Q: What does EAM (force field) give for orthorhombic PtPd2 (Cmcm) (uniaxial [001] strain of -1.5%) (remark: without LO-TO splitting)?
A: The highest zone-center phonon is 211 cm-1.

Task: estimate the r²SCAN result for MnNi7 (Fm-3m) (-1.5% biaxial strain in the (001) plane) (remark: without LO-TO splitting).
Answer: highest zone-center phonon 330 cm-1

Q: What does PBEsol give for monoclinic CaZrHf2O7 (C2) ((001)-plane biaxial strain: -1%) (remark: without LO-TO splitting)?
A: The highest zone-center phonon is 850 cm-1.

Q: What does r²SCAN give for BaSrTiS4 (P21/m) (remark: without LO-TO splitting)?
A: The highest zone-center phonon is 473 cm-1.

Q: What does PBEsol give for trigonal RbLiSnCl6 (P312) (at 4 gigapascals) (remark: without LO-TO splitting)?
A: The highest zone-center phonon is 355 cm-1.

Q: What does SevenNet-l3i5 (machine-learned potential) give for tetragonal Rb5AgSOTe (P4mm) (remark: without LO-TO splitting)?
A: The highest zone-center phonon is 509 cm-1.

Q: What does PET-OMAD-S (machine-learned potential) give for cubic VIr3 (Pm-3m) (remark: without LO-TO splitting)?
A: The highest zone-center phonon is 183 cm-1.

Task: estimate the HSE06 result for InGeTe2 (R-3m) (-1.5% biaxial strain in the (0001) plane) (remark: without LO-TO splitting).
Answer: highest zone-center phonon 154 cm-1

Q: What does SevenNet-l3i5 (machine-learned potential) give for BaMnGe (P4/nmm) (at 2 GPa) (remark: doubtful: it relaxed to a cell whose proportions differ from the given one's by over 8%; without LO-TO splitting)?
A: The highest zone-center phonon is 245 cm-1.

Q: What does GFN1-xTB (tight binding) give for Ga2AlP2As (P-3m1) (remark: without LO-TO splitting)?
A: The highest zone-center phonon is 234 cm-1.

Task: estimate the r²SCAN result for stannite Cu2HgGeS4 (I-42m) (applied [001]–[110] shear of +3.38%) (remark: without LO-TO splitting).
Answer: highest zone-center phonon 374 cm-1

Task: estimate the HSE06 result for rhombohedral MgSe2 (R-3m) ((0001)-plane biaxial strain: +2.4%) (remark: without LO-TO splitting).
Answer: highest zone-center phonon 295 cm-1

Task: estimate the PBEsol result for orthorhombic ScIr2AuB2 (Cmmm) (remark: without LO-TO splitting).
Answer: highest zone-center phonon 653 cm-1

Q: What does SevenNet-l3i5 (machine-learned potential) give for cubic Cu3InC (Pm-3m) (remark: without LO-TO splitting)?
A: The highest zone-center phonon is 601 cm-1.

Task: estimate the PBEsol result for tetragonal Zr2N2S (I4/mmm) (remark: without LO-TO splitting).
Answer: highest zone-center phonon 625 cm-1

Task: estimate the r²SCAN result for rhombohedral KNdSe2 (R-3m) (remark: without LO-TO splitting).
Answer: highest zone-center phonon 171 cm-1

Task: estimate the r²SCAN result for Ga6AlSb7 (R3m) (remark: without LO-TO splitting).
Answer: highest zone-center phonon 326 cm-1

Task: estimate the PBEsol result for Na2GeMoN4 (I-4) (remark: without LO-TO splitting).
Answer: highest zone-center phonon 959 cm-1

Task: estimate the optB88-vdW result for RuN2 (Pnnm) (remark: without LO-TO splitting).
Answer: highest zone-center phonon 944 cm-1

Task: estimate the MACE-MPA-0 (machine-learned potential) result for InSn (P63/mmc) (remark: doubtful: it relaxed to a cell whose proportions differ from the given one's by over 8%; without LO-TO splitting).
Answer: highest zone-center phonon 116 cm-1

Q: What does MACE-MPA-0 (machine-learned potential) give for CsCl-type MnPd ((001) plane strained biaxially by +2.4%, remaining dimensions unchanged) (remark: not the ground state; without LO-TO splitting)?
A: The highest zone-center phonon is 167 cm-1.

Task: estimate the HSEsol result for Nb2Mo3 (R-3m) (at 6 GPa) (remark: without LO-TO splitting).
Answer: highest zone-center phonon 270 cm-1

Task: estimate the PBEsol result for rhombohedral CsFeF6 (R-3m) (keeping the FrFeF6 lattice) (remark: without LO-TO splitting).
Answer: highest zone-center phonon 665 cm-1

Task: estimate the r²SCAN result for orthorhombic TaW (Cmmm) (remark: without LO-TO splitting).
Answer: highest zone-center phonon 194 cm-1

Task: estimate the PBEsol result for trigonal Ba3In3Ge2SbO14 (P321) (remark: without LO-TO splitting).
Answer: highest zone-center phonon 768 cm-1

Q: What does MACE-MPA-0 (machine-learned potential) give for cubic TiWZn4 (F-43m) (remark: without LO-TO splitting)?
A: The highest zone-center phonon is 330 cm-1.

Task: estimate the r²SCAN result for Pd2CuIn (I4/mmm) (remark: without LO-TO splitting).
Answer: highest zone-center phonon 200 cm-1

Q: What does HSE06 give for Li2Pd3Zn (P4/mmm) (remark: without LO-TO splitting)?
A: The highest zone-center phonon is 428 cm-1.

Q: What does rVV10 give for Zr2PtS2Se4 (P3m1) (remark: without LO-TO splitting)?
A: The highest zone-center phonon is 299 cm-1.

Task: estimate the r²SCAN result for rhombohedral BeHgZn3S5 (R3m) (remark: without LO-TO splitting).
Answer: highest zone-center phonon 597 cm-1

Q: What does r²SCAN give for trigonal Hf2Ti2O (P-3m1) (remark: without LO-TO splitting)?
A: The highest zone-center phonon is 451 cm-1.

Q: What does r²SCAN give for trigonal CrTiSi3C5 (P3m1) ((0001)-plane biaxial strain: +0.5%) (remark: without LO-TO splitting)?
A: The highest zone-center phonon is 825 cm-1.